With r²SCAN, we obtain for tetragonal BiAsO₄ (#88) an electronic contribution to the dielectric constant from r2SCAN of 4.98. With r²SCAN, we obtain for tetragonal BaSe₃ (#113) a formation energy of -1.24 eV atom⁻¹.